Calculated properties

Crystal	Case	Method	Result
pre-abstraction complex for MoOCl3 + SiCl3 → MoOCl2 + SiCl4 (gas phase)	triplet state	ωB97X-D3(BJ)	length of the Mo–Cl bond that is cleaved in the reaction 2.28 angstrom; Mayer bond order of the Mo–Cl bond broken in the reaction 1.00; d(Si–Cl) for the bond formed by the reaction 3.13 angstrom; Mayer bond order (MBO) of the Si–Cl bond created during the reaction 0.08
pre-reaction complex of the gas-phase insertion MoOCl4 + SiHCl → MoO(SiHCl2)Cl3	calculated as a singlet	ωB97X-D3(BJ)	length of the Mo–Cl bond that is cleaved in the reaction 2.51 angstrom; Mayer bond order of the Mo–Cl bond broken in the reaction 0.59; d(Mo–Si) for the bond formed by the reaction 3.15 angstrom; Mayer bond order (MBO) of the Mo–Si bond created during the reaction 0.29; d(Si–Cl) for the bond formed by the reaction 2.20 angstrom; Mayer bond order (MBO) of the Si–Cl bond created during the reaction 0.80
reaction of Mo(CH3O)Cl3 with CH3OH to form Mo(CH3O)2Cl2 and HCl in the gas phase	-	ωB97X-D3(BJ)	length of the reacting Mo–Cl bond in the first reactant 2.25 angstrom; Mayer bond order in reactant 1 of the Mo–Cl bond involved in the reaction 1.05; Hirshfeld charge q_Mo in reactant 1 0.68 e; separation between the H and O atoms of the second reactant's reacting bond 0.96 angstrom; MBO of the reacting H–O bond in reactant 2 0.98
the transition state of the gas-phase protolysis Mo(CH3O)2Cl3 + CH3OH → Mo(CH3O)3Cl2 + HCl	doublet path	ωB97X-D3(BJ)	breaking molybdenum–chlorine bond distance 2.98 angstrom; Mayer bond order of the breaking Mo–Cl bond 0.35; breaking hydrogen–oxygen bond distance 1.59 angstrom; Mayer bond order of the breaking H–O bond 0.11; bond-forming Mo···O distance 1.95 angstrom; Mayer's bond order for the nascent molybdenum-oxygen bond 0.77